| crystal | space group | method | reflectivity at 450 nm [%] | reflectivity at 550 nm [%] | reflectivity at 633 nm [%] | reflectivity at 650 nm [%] |
|---|---|---|---|---|---|---|
| LaRuAl₄Ge₂ | P4/mmm | DFT (r2SCAN) | 52 | 53 | 55 | 56 |
| HfRh5Zn2 | I4/mmm | DFT (r2SCAN) | 59 | 66 | 62 | 62 |
| Hf₂ZrB₆ | P6/mmm | DFT (r2SCAN) | 51 | 51 | 53 | 54 |
| Na₂Ag₃Cd | R3̄m | DFT (r2SCAN) | 82 | 86 | 86 | 86 |
| Y₂Rh₄SnGe₃ | P4̄m2 | DFT (r2SCAN) | 43 | 49 | 58 | 58 |
| TiNbCo2 | P4/mmm | DFT (r2SCAN) | 52 | 49 | 51 | 51 |
| Y₃ScPd₄ | Pmmm | DFT (r2SCAN) | 35 | 46 | 60 | 62 |
| Ba₂Pd₆CuSi | C2/m | DFT (r2SCAN) | 54 | 50 | 52 | 52 |
| La4In2C | I41/amd | DFT (r2SCAN) | 52 | 57 | 58 | 58 |
| Mg₂ZnIn | P4/mmm | DFT (r2SCAN) | 83 | 80 | 73 | 74 |
| La₃RhPd₂InSn₂ | Amm2 | DFT (r2SCAN) | 46 | 47 | 49 | 51 |
| Ca2Ir3AuGa4 | P-4m2 | DFT (r2SCAN) | 54 | 61 | 63 | 63 |
| CaRh2PdB | P4/mmm | DFT (r2SCAN) | 61 | 56 | 56 | 56 |
| TiIr | Amm2 | DFT (r2SCAN) | 53 | 54 | 54 | 55 |
| Sc2ZrInO | P4/mmm | DFT (r2SCAN) | 54 | 51 | 56 | 56 |
| La₂NiAu₃Al₄ | P4̄m2 | DFT (r2SCAN) | 50 | 49 | 51 | 52 |